Crystal; Space group; Case; Method; Remark; Result
the reaction Mo((CH3)3CN)2(N(CH3)2)2* → Mo((CH3)3CN)2(CH3NCH2)(N(CH3)2)* + H* on Mo(110) precovered with 9.1 CO per nm²; -; 1.75 nm² cell; harmonic transition-state theory on rev-vdW-DF2; "this method missed its lab check on clean surfaces' barriers; any barrier to entering the layer is left out; may be too fast, as any rise to the separated fragments isn't counted"; log10(reaction probability per collision from the gas) at 300 °C, site blocking by the layer ignored -1.5
nitrogen on the oxygen site near the interface of a-HfO2 on a-InGaZn4O7; -; 2.9 Å into the amorphous InGaZn4O7 from interface 2, at a site bonded to 1 Ga + 3 Zn; DFT-HSE06; "one site in one model; its depth differs with its charge"; "total spin magnetic moment (q = +4) 1 μ_B; minimum bond length at the N atom (N–O bond), charge state +4 1.329 Å; IAO partial charge on N (charge state +4) -0.03 e; Hirshfeld spin population of the most spin-polarized atom, N, charge state +4 0.55 μ_B"
gas-phase protolysis Ta((CH3)3CN)(N(CH3)2)3 + (CH3)2NNH2 → Ta(CH3N(CH3)NH)((CH3)3CN)(N(CH3)2)2 + HN(CH3)2; -; -; transition-state theory with Eckart tunneling on ωB97M-V//ωB97X-D3(BJ); this method missed its lab check on rates; "log10 of the reaction efficiency k/k_coll at 100 °C in the high-pressure limit -9.4; log10 of the reaction efficiency k/k_coll at 200 °C in the high-pressure limit -9.0; log10 of the reaction efficiency k/k_coll at 300 °C in the high-pressure limit -8.7; log10 of the reaction efficiency k/k_coll at 400 °C in the high-pressure limit -8.5"
gaseous NbF2Cl2; -; name: dichlorodifluoroniobium; G0W0@ωB97X-D3(BJ)//ωB97X-D3(BJ); not checked against measurements; "negative of the energy of occupied level 13 relative to vacuum, counted from the highest, degenerate levels grouped 24.9 eV; negative of the energy of occupied level 14 relative to vacuum, counted from the highest, degenerate levels grouped 35.9 eV; negative of the energy of occupied level 15 relative to vacuum, counted from the highest, degenerate levels grouped 36.7 eV"
β-Si3N4; -; Si-on-N antisite adjacent to a Si-on-N antisite, charge -1, spin 1/2, on the N site with 3 Si at a mean 1.73 Å and the N site with 3 Si at a mean 1.73 Å, about C1 symmetry, nucleus: Si with 3 N at 1.75 to 1.81 Å and 1 Si at 2.17 Å, with the most spin; r²SCAN on HSE06 geometries; "this charge is never the stable one; the isotropic part lacks core polarization"; "²⁹Si isotropic hyperfine coupling constant -91.4 MHz; axial spin-dipolar term b of the ²⁹Si A-tensor (A∥ = a_iso + 2b) -18.7 MHz"
4H-SiC; -; C self-interstitial adjacent to Sc incorporated on the Si sublattice, on the quasi-cubic site of Si, net spin 1 μB at charge 0 and 0 μB at charge -1, in a metastable form at charge -1; HISS + one-dimensional multiphonon theory with HSE06 coupling; such values missed their lab check badly, and real capture can be far faster; σn(T = 300 K) for direct multiphonon capture of an electron at a defect of charge 0 1.6e-16 cm²
N substituting for O, with F added, near the a-Al2O3/a-InGaZnO4 interface; -; 2.5 Å into the amorphous InGaZnO4 from interface 1; DFT-r2SCAN; "one site in one model; includes a wider rearrangement of the stack; an unsure charge correction; not checked against measurements"; "Eb(F) referenced to F interstitial 6.3 Å inside a-InGaZnO4, bound > 0, EF = EV of a-InGaZnO4 0.44 eV; Eb(F) referenced to F interstitial 6.3 Å inside a-InGaZnO4, bound > 0, EF = midgap of a-InGaZnO4 0.44 eV; E_bind (> 0 if bound) relative to interstitial F 6.3 Å into amorphous InGaZnO4, EF at CBM (a-InGaZnO4) 0.35 eV"
Pt in place of one Ti atom 4.6 Å below the Si/Ti-terminated C54-TiSi2(131) surface; -; axes a < b < c; RPBE on rescaled rev-vdW-DF2 geometries; the same calculation in rev-vdW-DF2 missed its lab check on pure metals; substitution energy E_sub (Pt on the Ti site, elemental solid reference states) 0.80 eV
m-HfO2; -; Ta incorporated on the Hf sublattice adjacent to Mg incorporated on the Hf sublattice, in its lowest form at each charge; DD-r²SCAN; not checked against measurements; "lowest principal value of the elastic dipole tensor for q = -1, EF = E_VBM (positive = expansive) -9.2 eV; middle of the three eigenvalues of the elastic dipole P, charge state q = -1, Fermi level pinned at the VBM, P > 0 for expansion -4.7 eV; P_max(q = -1, EF = E_VBM), largest eigenvalue of the elastic dipole tensor (positive = expansion) -1.5 eV"
zinc-blende ZnSe; F-43m, No. 216; Ag incorporated on the Zn sublattice, in its lowest form at each charge; DD-r²SCAN; not checked against measurements; "ΔV_rel (q = -1, EF = EV) 7.1 Å3; defect relaxation volume in charge state -1 at EF = E_CBM -4.1 Å3; dE_f/dε_∥ ((001) biaxial strain, tension positive, charge state -1, EF = E_VBM) -25 meV/%; first derivative of the defect formation energy with respect to tensile strain, [110] uniaxial stress, q = -1, Fermi level pinned at the top of the valence band -12 meV/%"
α-Ge; -; P on a lattice site adjacent to Bi on a lattice site, at the measured lattice, charge 0, C3v symmetry; DFT-r2SCAN; -; "average P–Ge bond length (3 bonds of the defect P, 64-site supercell, single k-point) 2.360 Å; net μ_spin 0 μ_B"
HfO2/SiO2 gate stack on Si0.75Ge0.25(001) biaxially strained to Si; -; "Si atom (bonded to 2 Si at 2.33 to 2.34 Å, 1 Al at 2.37 Å and 1 Ge at 2.44 Å; bonded to the added Al; 1.7 Å into the Si0.75Ge0.25 from the Si0.75Ge0.25/SiO2 interface at the channel's upper face) at a Si dangling bond (backed by one Ge, one O and one Si) with Al in place of the Si (charge 0; 0.7 Å into the Si0.75Ge0.25 from the Si0.75Ge0.25/SiO2 interface at the channel's upper face) in a stack"; PBEsol ΔSCF on HSE06 geometries; "atoms' shifts narrowly missed their lab check; one small model of the interface; the alloy is an ordered stand-in; the frozen core made Si's shifts 12% too large in test molecules"; "Si 2p CLS vs. the mean BE in the defect-free Si0.75Ge0.25 interior -0.38 eV; ΔE_init(Si 2p) relative to the mean binding energy inside defect-free Si0.75Ge0.25 -0.45 eV; final-state contribution to the Si 2p binding-energy shift relative to the mean line inside defect-free Si0.75Ge0.25 0.07 eV"
NH-terminated TiN(111) (1 ML of NH on the sites of the next N layer); -; "surface N atom (bonded to H and 3 Ti, and to Ti of the adsorbate; 0.1 Å above the adsorbate-free surface's top heavy atom; one of 2 alike) beside the adsorbed product of the step N-TiCl3* + H → N-TiCl2* + HCl (earlier: TiCl4 binds at N-H and loses Cl as HCl), coverage 1.08 per nm²"; r²SCAN on r²SCAN+rVV10 geometries; "an idealized termination; the product may have lower forms"; "ground-state Bader charge of N -1.59 e; N Bader charge (core-hole state, incl. hole charge) -1.40 e"
reactant complex of the gas-phase ligand exchange Nb((CH3)3CN)(N(CH3)2)3 + Zn(C2H5)2 → Nb((CH3)3CN)(N(CH3)2)2(C2H5) + Zn(N(CH3)2)(C2H5); -; singlet; ωB97X-D3(BJ); -; "zinc–nitrogen distance for the bond that the reaction forms 2.42 Å; Zn-N MBO (bond formed on reaction) 0.11"
the reaction AlH3(N(CH3)3)* → AlH3* + N(CH3)3* on Al/Rh-terminated RhAl(110) precovered with 3.0 CH2CHCH2 per nm²; -; 1.01 nm² cell; harmonic transition-state theory on optB88-vdW//rev-vdW-DF2; "the same calculation in rev-vdW-DF2 missed its lab check on clean surfaces' barriers; only an estimate, as no saddle converged; may be too fast, as any rise to the separated fragments isn't counted"; "log10 of the forward rate constant in s⁻¹ at 200 °C 6.8; log10 of the forward rate constant in s⁻¹ at 300 °C 8.0; log10 of the forward rate constant in s⁻¹ at 400 °C 8.9; log10(reaction probability per collision from the gas) at 300 °C, site blocking by the layer ignored 0.0"
6L WS2 stack with AbA BcB CaC BcB CaC AbA stacking; -; sites lettered from the bottom, anions in capitals; HSE06 on r²SCAN+rVV10 geometries; not checked against measurements; "layer 5 character of the conduction-band minimum (bottom layer = 1) 0.00 %; layer 6 character of the conduction-band minimum (bottom layer = 1) 0.00 %"
Ge on Si's site near the interface of SiO2 on Si(001) (model 3); -; 1.6 Å into the amorphous SiO2 from interface 2, at a site bonded to 4 O, Fermi level at the VBM of Si, against Ge and Si; DFT-HSE06; "one site in one model; not checked against measurements"; formation energy, charge state 0 3.72 eV
an O vacancy near the interface of amorphous HfO2 on amorphous SiO2; -; 0.6 Å into the amorphous HfO2 from interface 2, total charge 0, reaction: the O vacancy + H2 → 2 H on its cations; RPBE; "one path at one site in one model; not checked against measurements"; "energy change from the isolated neutral site and gaseous H2 to the initial state 1.45 eV; energy at the top of the minimum-energy path relative to the unreacted neutral site and isolated H2 1.68 eV; relative energy of the final state (zero: separated neutral site and H2 gas molecule) -0.05 eV"
ZrF2 adsorbed on Si-terminated ZrSi2(021) (axes c < a < b); -; -; optB88-vdW//rev-vdW-DF2; the same calculation in rev-vdW-DF2 missed its lab check; E_form (ref. Zr(s), HF(g), H2(g)) -4.65 eV
tantalum carbide (TaC); Fm-3m, No. 225; unsupported 1.79-nm-thick nanosheet with (100) faces, made, 8 atomic layers, 300 K, current along [011]; RPBE on rescaled r²SCAN geometries; not checked against measurements; "ballistic conductance per unit width at E − EF = -0.2 eV 21.6 G₀/nm; ballistic conductance per unit width at E − EF = -0.1 eV 22.5 G₀/nm; ballistic conductance per unit width at E − EF = +0.1 eV 25.1 G₀/nm; ballistic conductance per unit width at E − EF = +0.2 eV 26.0 G₀/nm"
the aqueous cleavage of the Si-N bond of Si(NH2)2(OH)-NHSiH3 (a cluster model of silicon nitride) by water; -; 4 further explicit waters, in pure water, associative path; r²SCAN-D4/SMD//B3LYP-D4; "this method missed its lab check; the change with temperature is unreliable; ωB97M-V's Si-N barriers are far below those from measured etch rates"; "lg(k/s⁻¹) per bond from Eyring theory in pure H2O at 80 °C 4.4; lg(k/s⁻¹) per bond from Eyring theory in pure H2O at 160 °C 4.1"
wurtzite GaN; P6_3mc, No. 186; Rh interstitial, charge +3, atom: N with 4 Ga at 2.01 to 2.05 Å and 1 Rh at 2.21 Å, 2.2 Å from the defect; HSE06 ΔSCF on r²SCAN geometries; such values missed their lab check; N 1s core-level shift relative to the perfect crystal 1.83 eV
gaseous Si(NHtBu); -; name: (tert-butylamido)silicon; binary-encounter-Bethe (BEB) theory on Hartree-Fock orbitals with an ωB97M-V threshold; this method missed its lab check; peak total electron-impact ionisation cross-section 16.5 Å²
bixbyite In2O3; -; In vacancy adjacent to N incorporated on the O sublattice, charge +1, spin 1/2, on the In site with 6 O at a mean 2.19 Å, about C1 symmetry, nucleus: In with 5 O at 2.09 to 2.24 Å, 3.45 Å from the atom with the most spin; r²SCAN on HSE06 geometries; this charge is never the stable one; "indium-115 quadrupole coupling constant eQV_zz/h -143 MHz; local spin population from Voronoi analysis 0.001 electrons"